First-principles data

When AgCrF4 (Cmmm, orthorhombic) is calculated with r2SCAN+U, the electron mass (along a) is 0.88 m_e, the electron mass (along c) is 1.6 m_e and the electron mass (along b) is 1.6 m_e.
When K3CoH6 (Pnma, orthorhombic) is calculated with r²SCAN, the electron mass (along b) is 0.64 m_e, the electron mass (along c) is 1.4 m_e and the electron mass (along a) is 2.4 m_e.
We ran r2SCAN+rVV10 on FrEuBr3 (Cmcm, orthorhombic) and found that its electron mass (along a) is 0.36 m_e, its electron mass (along b) is 0.88 m_e and its electron mass (along c) is 2.1 m_e.
When Tl4HgI6 (P4/mnc) is calculated with r2SCAN+rVV10, the electron mass (in the ab plane) is 0.85 m_e and the electron mass (along c) is 0.16 m_e.
When CaNi2Fe(PO4)3 (Imma, orthorhombic) is calculated with r2SCAN+U, the electron mass (along a) is 22 m_e and the electron mass (along c) is 36 m_e.
We ran r²SCAN on FrPH4 (Cmcm, orthorhombic) and found that its electron mass (along c) is 0.58 m_e, its electron mass (along a) is 0.71 m_e and its electron mass (along b) is 2.8 m_e.
When Ba2AgCuS2F2 (P-4m2, tetragonal) is calculated with r²SCAN, the electron mass (in the ab plane) is 0.39 m_e and the electron mass (along c) is 0.54 m_e.
We ran r²SCAN on Tl2DyScS4 (P2/m, monoclinic) and found that its electron mass (normal to the ab plane) is 0.65 m_e, its electron mass (along b) is 0.77 m_e and its electron mass (along a) is 1.0 m_e.
When Tl3MnCl5 (I4/mcm, tetragonal) is calculated with r2SCAN+U+rVV10, the electron mass (in the ab plane) is 0.77 m_e and the electron mass (along c) is 8.2 m_e.
We ran r2SCAN+rVV10 on NaMg2(SO3)2(OH)·H2O (P-1) and found that its electron mass (at 19° from the normal to the ac plane) is 2.5 m_e, its electron mass (at 14° from [101]) is 2.9 m_e and its electron mass (at 13° from [1−1−1]) is 4.8 m_e.
When 2H-YCuO2 (P63/mmc) is calculated with r²SCAN, the electron mass (in the ab plane) is 0.78 m_e and the electron mass (along c) is 0.94 m_e.
When Sr2LaWO6 (C2/m, monoclinic) is calculated with r2SCAN+U, the electron mass (at 5° from the normal to the bc plane) is 0.84 m_e and the electron mass (across that direction) is 1.5 m_e.
When nickel stannate (NiSnO3) (R3c, rhombohedral) is calculated with r2SCAN+U, the electron mass (in the ab plane) is 0.30 m_e and the electron mass (along c) is 0.29 m_e.
We ran r²SCAN on Ba3CuTa2O9 (C2/m, monoclinic) and found that its electron mass (along b) is 3.2 m_e and its electron mass (at 20° from [10−1]) is 3.8 m_e.
We ran r²SCAN on BaV2SiO8 (P-3) and found that its electron mass (in the ab plane) is 7.2 m_e and its electron mass (along c) is 5.3 m_e.
We ran r2SCAN+rVV10 on Tl2TcBr5Cl (I4mm, tetragonal) and found that its electron mass (in the ab plane) is 1.1 m_e and its electron mass (along c) is 5.4 m_e.
When BOS (P1, triclinic) is calculated with r2SCAN+rVV10, the electron mass (along a) is 0.13 m_e, the electron mass (at 12° from the normal to the ab plane) is 39 m_e and the electron mass (at 22° from the normal to the ac plane) is 49 m_e.
We ran r2SCAN+rVV10 on YSc2In3Se6 (C2/m, monoclinic) and found that its electron mass (along b) is 0.69 m_e, its electron mass (at 4° from a) is 0.71 m_e and its electron mass (at 4° from the normal to the ab plane) is 5.2 m_e.
When Ca6FeN5 (P63/mcm, hexagonal) is calculated with r²SCAN, the electron mass (in the ab plane) is 2.4 m_e.
We ran r2SCAN+U on MgMnCm2O6 (P21/c) and found that its electron mass (normal to the ab plane) is 5.0 m_e, its electron mass (along a) is 7.4 m_e and its electron mass (along b) is 28 m_e.
When FeNpO4 (P21/c, monoclinic) is calculated with r2SCAN+U, the electron mass (along c) is 1.7 m_e and the electron mass (along b) is 2.2 m_e.
We ran r²SCAN on ordered NaLiSe0.5S0.5 (P4mm, tetragonal) and found that its electron mass (in the ab plane) is 0.33 m_e and its electron mass (along c) is 0.29 m_e.
When Pb2CoPuO6 (C2/m, monoclinic) is calculated with r2SCAN+U, the electron mass (along b) is 2.7 m_e, the electron mass (at 19° from c) is 12 m_e and the electron mass (at 19° from the normal to the bc plane) is 16 m_e.
We ran r2SCAN+rVV10 on Ba5As2O2 (Fmmm, orthorhombic) and found that its electron mass (along c) is 0.32 m_e, its electron mass (along a) is 0.35 m_e and its electron mass (along b) is 0.45 m_e.